Compound	Symmetry	Case	Method	Remark	Ionization potential (IP) [eV]	experiment
Li2NbBiO6	R-3	(11-20) surface, 5.2 Å film	DFT (PBE)	-	6.70	-
S3SeSn2	-	nanosheet	r2SCAN meta-GGA	-	6.54	-
orthorhombic tungsten molybdenum selenide WMoSe4	No. 51	nanosheet, 3 layers	DFT-LDA	-	5.17	-
trigonal BaO6SbTa(11-20) surface	No. 149	10.7 Å film	DFT (PBEsol)	-	7.23	-
tetragonal indium gallium arsenide In2GaAs3(100) surface	No. 119	4.2 Å film	PBE+D3(BJ)	-	5.01	-
tetragonal Bi2O2Se(101) surface	No. 139	11.2 Å film	DFT-LDA	-	4.68	Bi2O2Se (I4/mmm): ionisation energy 5.1 eV (n-type, valence band level)
low quartz (O2Si)	-	(10-10) facet, 7.1 Å film	PBE+D3(BJ)	doubtful: the cell's symmetry or starting geometry may have kept it from a lower structure	7.37	O2Si (amorphous): ionisation energy 9.4 eV
wurtzite MgO(11-20) surface	No. 186	6.6 Å film	HSE06@PBE	-	6.99	MgO (Fm-3m): ionisation energy 9.1 eV (UPS)
orthorhombic CaH2(010) surface	-	7.1 Å film	PBEsol+D3(BJ)	-	4.35	-
rhombohedral MgPbSSe(11-20) surface	No. 160	6.0 Å film	optB88-vdW	-	4.74	-
GaNbO4	C2/m	(110) surface, 3.6 Å film	DFT (PBEsol)	-	7.55	-
trigonal GeSi3Sn2(11-20) surface	No. 156	6.2 Å film, hydrogen-capped	DFT (PBEsol)	-	4.72	-
tetragonal strontium titanium tin oxide Sr2TiSnO6(100) surface	No. 127	8.5 Å film	DFT (PBE)	-	6.07	-
trigonal scandium oxide Sc2O3(0001) surface	No. 164	5.6 Å film	DFT (PBE)	-	7.04	-
trigonal AsGa3PSb(11-20) surface	No. 156	8.2 Å film	DFT (PBEsol)	-	4.81	-
Bi2BrCl5	-	nanosheet	DFT (PBEsol)	doubtful	7.52	-
monoclinic HfS2Se2Ti	No. 10	nanosheet, 3 layers	r2SCAN+D3(BJ)	-	5.87	-
FeOCl-type BrNTi	-	nanosheet, 2 layers	DFT-LDA	-	6.36	-
trigonal magnesium cadmium zinc oxide MgCdZn2O4(11-20) surface	No. 156	6.7 Å film	DFT (PBE)	-	5.71	-
Ge3C	-	(11-20) film, about 7 Å thick, with Sn for the outermost Ge	DFT (PBEsol)	-	4.22	-
BiSbTe3	-	nanosheet	HSE06 hybrid DFT	-	5.55	-
trigonal Ge2Si3Sn(11-20) surface	No. 156	4.0 Å film, hydrogen-capped	DFT-LDA	-	5.07	-
half-Heusler TiNiSn	F-43m	(110) surface, 4.1 Å film	DFT (PBEsol)	-	4.34	-
2H-SnS2	P-3m1	sheet, 1 layer	PBE+D3(BJ)	-	6.76	SnS2 (P-3m1): ionisation energy 6.54 eV
monoclinic hafnium zirconium sulfide Hf3Zr2S10	No. 12	nanosheet, 1 layer	vdW-DF-C09	-	6.32	-
monoclinic Bi2InSbTe6	No. 8	nanosheet, 1 layer	DFT-LDA	doubtful	5.31	-
IInTe	-	nanosheet	PW91	-	6.21	-
Sb2SeTe2	R3m	sheet, 1 layer	r2SCAN+D4	doubtful	5.58	-
trigonal Al2As2GaP(11-20) surface	No. 156	4.0 Å film	HSE06@PBE	-	6.02	-
orthorhombic lithium barium silicide Li2BaSi(100) surface	No. 59	9.3 Å film	PW91	-	2.42	-
trigonal Hg2S2SeZn(11-20) surface	No. 156	10.4 Å film	r2SCAN+D3(BJ)-ATM	-	5.80	-
orthorhombic cesium selenide Cs2Se3(100) surface	No. 36	16.2 Å film	DFT (PBEsol)	-	4.37	-